1. W<sub>2</sub>MoSe<sub>2</sub>Te<sub>4</sub> (P3m1), neutral Te-site vacancy (V<sub>Te</sub>) (site 4 of 4), pure-element reservoirs, 36-atom supercell: rev-vdW-DF2 E<sub>form</sub> 2.3 eV
2. NbW<sub>3</sub>Mo<sub>6</sub> (P2<sub>1</sub>/m): SevenNet-l3i5 (machine-learned potential) ΔH<sub>f</sub> -0.1 eV/atom
3. HfTi<sub>2</sub>RuO<sub>8</sub> (Pmmm), Cr on the Ti site (Cr<sub>Ti</sub>) (site 2 of 2), 1/6 substitution: r²SCAN (remark: not the ground state) lattice constant a 3.049 Å, lattice constant b 6.585 Å, c 6.609 Å, average of the 6 shortest interatomic distances from the doping site 2.014 Å, change in cell volume per atom -0.028 %
4. Sn<sub>6</sub>PbGeSi<sub>4</sub> (C222): GGA-PBEsol (remark: doubtful: it relaxed to a cell whose proportions differ from the given one's by over 8%) density of states within about 0.4 eV of the Fermi energy 0.080 states/eV per atom, alloy formation enthalpy from the I-4m2 parent compounds Sn<sub>3</sub>GeSi<sub>2</sub> and Sn<sub>3</sub>PbSi<sub>2</sub> 4.667 meV atom⁻¹
5. RbSbS<sub>2</sub> (P-1), Pb on the Sb site (Pb<sub>Sb</sub>) (site 2 of 2), doped with 25% lead: r²SCAN lattice constant a 6.658 Å, lattice constant b 6.483 Å, c 12.24 Å, average of the 4 shortest interatomic distances from the doping site 2.811 Å, change in cell volume per atom 0.846 %
6. indium disilicate (C2/m), Ru on the In site (Ru<sub>In</sub>), 1/6 substitution: GGA-PBEsol calculated E<sub>gap</sub> (HOMO-LUMO) 0.024 eV
7. W3Mo2S5Se5 (Cm), sheet, 2 layers: r²SCAN+D3(BJ) (remark: doubtful) ionization energy 5.2 eV
8. Mg3BN3 (P4/mmm), Re substituting for Mg (4-fold site), 1 in 24: r²SCAN (remark: doubtful: the moment doesn't fit the electron count, so bands are partly filled on this k-mesh) net spin magnetisation per cell 2.778 μ_B, highest spin magnetic moment among all atomic sites 1.440 μ_B
9. rock-salt hafnium carbide (Fm-3m), Ga on the Hf site (Ga<sub>Hf</sub>), 1/16 substitution: AM05 substitution energy 5.9 eV
10. Y<sub>2</sub>IrGe(1 0 0) slab (P2<sub>1</sub>/m), film thickness 10.7 Å: HSE density of states within about 0.2 eV of the Fermi energy 0.645 states/eV per atom
11. L12 titanium trialuminide, Fe on the Ti site (Fe<sub>Ti</sub>), 1/8 substitution: r²SCAN density of states within about 0.4 eV of the Fermi energy 0.489 states/eV per atom, spin polarisation of the electronic states near the Fermi level -7.47 %, net spin magnetisation per cell 3.345 μ_B, highest spin magnetic moment among all atomic sites 2.671 μ_B
12. SrZn<sub>2</sub>F<sub>6</sub>(11-20) slab (P-31m), film thickness 10.6 Å: HISS (remark: doubtful: it includes the strain energy of another functional's geometry) specific surface energy 0.6 J m⁻²